Computed values

Formula	Space group	Case	Method	Remark	Result
TiRhCoSn	No. 216	-	GAM	not the ground state	density of states within about 0.2 eV of the Fermi level 0.420 states/eV per atom; mean Fermi velocity 1.591 10⁵ m/s; spin polarisation near the Fermi level -11.51 %; largest spin moment on one atom 1.522 μB
Sn$_{2}$Ge$_{4}$SeTe$_{5}$	No. 156	-	PBEsol	-	lattice constant a 4.203 Å; lattice constant c 21.11 Å
BaPd$_{2}$Au(11-20) surface	No. 166	11.6 Å film	HSE06	doubtful: it includes the strain energy of another functional's geometry	surface energy 0.8 J/m²
TiTa$_{2}$NbCo$_{8}$	No. 8	Zr-on-Ta substitution (next to 12 Co, 3 Ta and 1 Ti), 1 in 6	r²SCAN	-	density of states within about 0.4 eV of the Fermi level 1.082 states/eV per atom; spin polarisation near the Fermi level 1.68 %; largest spin moment on one atom 1.548 μB
CdZn$_{3}$S$_{2}$Te$_{2}$	No. 156	-	LDA	-	theoretical widest gap near the Fermi level 0.216 eV; theoretical gap between filled and empty levels 0.216 eV
Cu$_{2}$Ga$_{4}$S$_{6}$IBr	No. 1	-	PET-OMAD-S (machine-learned potential)	-	formation energy -0.6 eV per atom
NiAs-type AlAs	P63/mmc	Na substituting for Al, 1 in 18	r²SCAN	-	lattice constant a 3.764 Å; lattice constant c 5.964 Å; mean distance from the doped site to its 6 nearest neighbours 2.727 Å; change in volume per atom 1.157 %
Sc$_{4}$GeTe$_{4}$(110) surface	No. 12	11.3 Å film	LDA	-	ionization potential 4.7 eV
Mo2Ir3Rh3	P-6m2	Pt substituting for Ir, 1 in 9	HSE06	doubtful: it includes the strain energy of another functional's geometry	substitution energy 0.3 eV
BaNiGa2	Cmcm	(001) surface, 3.5 Å film	HSE06	-	theoretical band gap 0.0 eV
MnN	I4/mmm	S substituting for N, 1 in 16	PBEsol	-	density of states within about 0.4 eV of the Fermi level 0.565 states/eV per atom; spin polarisation near the Fermi level 0.11 %; net spin moment of the cell 0.516 μB; largest spin moment on one atom 2.883 μB
MgAg$_{2}$Cu	-	(100)-oriented film, about 10 Å thick ({110} on the underlying tetragonal axes), with Pd for the outermost Ag	PBEsol	-	work function 4.2 eV
InGa$_{4}$P$_{2}$N$_{2}$Sb	No. 8	-	r²SCAN	-	mean distance from P to its 4 nearest neighbours 2.387 Å; mean distance from N to its 4 nearest neighbours 2.095 Å
SnPtS$_{2}$Se$_{2}$	-	neutral Se vacancy (next to 1 Pt and 2 Sn) in a sheet, 36-atom cell, from the pure elements	PBEsol	-	formation energy 1.3 eV
Mg$_{3}$Sc$_{4}$Al	No. 123	neutral Al on the Mg site (14-fold site), 32-atom cell	r²SCAN	-	density of states within about 0.4 eV of the Fermi level 0.791 states/eV per atom
CaHgI₂ (calcium mercury iodide)	R-3m	(11-20)-oriented surface, 6.6 Å thick film	LDA	-	electron affinity 2.8 eV
AuAgS4	P2/c	Se substituting for S (site 1 of 2), 1 in 16	HSE06	-	theoretical widest gap near the Fermi level 1.030 eV; theoretical gap between filled and empty levels 1.030 eV
TaMoC2	P3	-	WC	-	density of states within about 0.4 eV of the Fermi level 0.320 states/eV per atom
SrCaRuGa	No. 6	-	r²SCAN	-	density of states within about 0.4 eV of the Fermi level 0.640 states/eV per atom; energy of mixing from Sr2RuGa and Ca2RuGa in the R3m structure 3.684 meV/atom
CaYAuSn	No. 216	-	PET-MAD-S 1.6 (machine-learned potential)	-	formation energy -0.8 eV per atom
Pd$_{5}$AuIn$_{6}$	No. 10	neutral Au on the Pd site (site 1 of 3), 24-atom cell, from the pure elements	HSE06	doubtful: it includes the strain energy of another functional's geometry	formation energy 1.3 eV
La$_{2}$Ir$_{2}$ZnPd	No. 12	-	BEEF-vdW	-	volume 20 Å³ per atom
Co2PtSi2	-	(100) film, about 13 Å thick (on the ordered crystal's own axes), with Ru for the outermost Co	HISS	-	work function 4.6 eV
SrIrGaO$_{6}$(11-20) surface	No. 149	5.1 Å film	PBEsol	-	electron affinity 5.3 eV